First-principles data

According to rev-vdW-DF2 with HSE06 band edges, interstitial Ti in ferroelectric LiNbO3 (R3c) (with the pure elements as reservoirs) (remark: a lower state may be missing; the guest may have taken a host atom's site; not checked against measurements) has an energy of defect formation with the Fermi level at the gap centre of -6.33 eV and a stable charge state q at midgap E<sub>F</sub> of 4 e.

According to r2SCAN-D4//ωB97X-D3(BJ), gaseous Ru(PMe3)⁺ (quartet, cation of: (trimethylphosphine)ruthenium) (remark: the doublet is spin-contaminated, so the true gap may differ much) has a ΔE<sub>el</sub>(quartet → doublet) of 0.53 eV.

According to r2SCAN+rVV10, rutile TiO2 with 1 Al for Ti and 1 interstitial H in 8 formula units (lowest arrangement found, (110) film clamped to the lattice of MoO2, space group P1, the ideal rutile cell's axes a ≤ b) (remark: not checked against measurements) has an a of 4.682 Å, a unit cell parameter b of 4.797 Å, a c-axis length of 2.781 Å, a unit-cell volume per formula unit (V/Z) of 31.21 Å³ and a largest deviation of α, β or γ from 90° of 1.8 deg.

At the HSE06 (partly with r2SCAN force constants) + T-matrix and Boltzmann transport level, an interstitial F atom (F<sub>i</sub>) in c-boron arsenide (charge -1, no free-carrier scattering, 1e20 defects/cm³) (remark: the same calculation in r2SCAN missed its lab check on dopants that give free carriers) shows a k<sub>L</sub> (T = 300 K, boundary scattering length 20 nm) of 22.4 W m-1 K-1, a k<sub>L</sub> (T = 300 K, boundary scattering length 100 nm) of 75.1 W m-1 K-1 and a k<sub>L</sub> (T = 300 K, boundary scattering length 1000 nm) of 194 W m-1 K-1.

According to r2SCAN+rVV10, one NH3 molecule in hydrogenated amorphous SiCN with 39 atomic percent hydrogen (simulated as Si<sub>36</sub>N<sub>22</sub>C<sub>28</sub>H<sub>54</sub>) (at one cell's bottleneck, centred 1.88 Å from the nearest atom of the undisturbed glass, closest contact H to H 1.65 Å) (remark: not checked against measurements; the glass is a bond-switching model; a lower path may be missing) has an activation energy for permeation, from the gas phase to the top of the easiest path through the glass of 0.09 eV, a diffusion activation energy E<sub>D</sub> (maximum along the most favourable pathway through the glass, measured from the most stable site) of 1.38 eV and a zero-point contribution to the permeation barrier of 0.10 eV.

According to HSE06, the N–vacancy complex (N<sub>C</sub>–Va<sub>C</sub>) in 3C-silicon carbide (3C polytype, charge 0, spin 1/2, about Cs symmetry, nucleus: Si with 3 C at 1.87 to 1.92 Å and 1 Si at 2.64 Å, with the most spin, mean of 2 alike) has a Voronoi spin population of the atom of 0.225 electrons, a s-orbital spin population in the atom's PAW sphere of 0.025 electrons, a site-projected net spin of p character (PAW sphere) of 0.086 electrons and a d-orbital spin population in the atom's PAW sphere of 0.006 electrons.

At the r2SCAN+rVV10//rev-vdW-DF2 level, the reaction Co(Cp)* → Co* + (Cp)* on Co(0001) (remark: this method puts whole depositions too far uphill) shows a reaction energy at infinite separation of the adsorbed species of 0.10 eV.

According to PBEsol ΔSCF on r2SCAN+rVV10 geometries, a Cl atom (bonded to W; one of 2 alike) of gaseous dichlorodioxotungsten (WO2Cl2) (isolated molecule) (remark: its lab check passed, but lacked some of these elements) has a Cl 2p3/2 XPS binding energy on the vacuum scale with single-line experimental calibration of 206.88 eV and a Cl 2p3/2 binding energy shift relative to Cl bonded to H in gas-phase HCl of -0.51 eV.